Simulation summary

Calculations on GeTiO3 in P4mm with r2SCAN+rVV10+SOC yield a computed band gap of 1.88 eV.
Calculations on NaMg₁₄V in P6̄m2, No. 187 with DFT (PBEsol) yield a computed band gap of 0.00 eV.
Calculations on Al₃As₂Sb in Cm, No. 8 (+3% equibiaxial strain in (001)) with GW (G₀W₀@PBE) yield a computed band gap of 1.58 eV.
With GW (G₀W₀@PBE), we obtain for HfZrS₄ in P2/m, No. 10 ([010]–[100] shear strain: +6.75%) a computed band gap of 1.46 eV.
With rSCAN, we obtain for HfV₂O₆ in C222, No. 21 (AFM, alternating (110) planes) a computed band gap of 0.22 eV.
Calculations on Cs₂LiMnC₆N₆ in Fm3̄m, No. 225 with DFT (PBE) yield a computed band gap of 0.00 eV.
With hybrid DFT (HSE06), we obtain for a 2D form of Zn₃CoBr₈ (remark: doubtful: the run may have ended in a false, metastable or unconverged electronic or spin state) a computed band gap of 2.13 eV.
With DFT (r2SCAN), we obtain for HfWSi4 in F222 a computed band gap of 0.00 eV.
With GLLB-SC, we obtain for InGaAl₂N₄ in P4̄2m, No. 111 (pressure: 5 GPa) a computed band gap of 3.31 eV.
Experiment gives unstrained BaTiO3 (tetragonal, P4mm) a band gap of 3.2 eV (approximate). With GW (G₀W₀@LDA), we obtain for rhombohedral BaTiO₃ (+2% equibiaxial strain in (0001)) a computed band gap of 4.48 eV.
Experiment gives LaAg (Pm-3m) a band gap of 0 eV (a metal, no gap). Calculations on B2 LaAg with PW91 yield a computed band gap of 0.00 eV.
Calculations on YAl2BN4 in Pm with LAK yield a computed band gap of 2.70 eV.
With HSE06@PBE, we obtain for SiGe₅N₈ in Pm, No. 6 (uniaxial [001] strain of +1.5%) a computed band gap of 3.92 eV.
Calculations on KO₃Br in R3m, No. 160 ([0001]–[112̄0] shear strain: +1.5%) with GW (G₀W₀@PBE) (remark: doubtful: the step to a band edge, which was taken from another method's bands, may not hold here) yield a computed band gap of 6.11 eV.
Calculations on SnPbHf₂O₆ in Amm2, No. 38 (+2% biaxial strain in (010), no Poisson relaxation) with GLLB-SC yield a computed band gap of 4.24 eV.
Calculations on CdHgSTe in P3m1, No. 156 (+1.6% biaxial strain in (0001), no Poisson relaxation) with DFT (PBEsol) yield a computed band gap of 0.00 eV.